DFT results

Formula  Symmetry  Case  Method  Remark  Result  experimental value
Ge3 In1 Te4  R-3m, No. 166  -  DFT-r2SCAN  -  mean atomic volume 27.4 Å³/atom  -
Pd1 Sb2 Sc2  R3m, No. 160  interstitial H (Hᵢ)  r2SCAN+rVV10  -  binding energy (BE) of one additional H atom -0.68 eV; volume change on inserting one H atom 0.5 Å3; H-induced change in net cell magnetic moment (one atom added) 0.00 μB  -
Ir1 La2 Si3  Fddd, No. 70  -  r2SCAN+rVV10  -  mean atomic volume 21.6 Å³/atom  -
Hf8 N9 Sc2 Sn2  P4/mmm, No. 123  -  DFT-r2SCAN  -  ΔH_f -1.69 eV atom⁻¹  -
B6 C6 Ca2 Pa1  Pbam, No. 55  (001)-oriented surface  DFT-r2SCAN  on (001), C next to Pa, H to B and Pa  r2SCAN activation energy for CH₄ dissociation from the gas phase 0.55 eV; r²SCAN barrier height ΔE‡ for dissociating adsorbed CH₄ 0.87 eV; CH₄ dissociation TS energy (r2SCAN) 0.55 eV; dissociative chemisorption energy of CH₄ with fragments on neighbouring sites at the r²SCAN level -0.51 eV  -
In3 Mg1 Rh1 Tb1  Pmma, No. 51  -  r2SCAN+rVV10  -  crystal density 8.17 g/cm³; E_hull (compound itself excluded from the hull) -23 meV per atom; electronic density of states at the Fermi level N(E_F) 0.31 per eV per atom  -
sigma-Ni2P2O7  P21/c  -  r2SCAN+U  -  crystal density 4.23 g/cm³; E_hull (compound itself excluded from the hull) -12 meV per atom  Ni2P2O7 (β, C2/m): density 4.1698 g/cm³ (single crystal, 853 K, X-ray density, high-temperature Weissenberg X-ray)
V3Ni6Al  P21/m  (100) surface  DFT-r2SCAN  -  work function Φ 4.22 eV  -
K2Cr4O13  P21/c  -  DFT-r2SCAN  -  ΔH_f -1.87 eV atom⁻¹  -
Ir9 O1  Pmmn, No. 59  -  DFT-r2SCAN  -  crystal density 20.15 g/cm³; E_hull (compound itself excluded from the hull) 150 meV per atom; crystal binding energy relative to isolated atoms 6.69 eV atom⁻¹; electronic density of states at the Fermi level N(E_F) 0.92 per eV per atom  -
Li1 Pd2 Y3  Fd-3m, No. 227  -  DFT-r2SCAN  -  crystal density 6.11 g/cm³; E_hull (compound itself excluded from the hull) 99 meV per atom; crystal binding energy relative to isolated atoms 4.22 eV atom⁻¹; electronic density of states at the Fermi level N(E_F) 0.60 per eV per atom  -
As3 Gd5 Sr2 Te4  I4/mmm, No. 139  -  DFT-r2SCAN  -  ΔH_f -1.72 eV atom⁻¹  -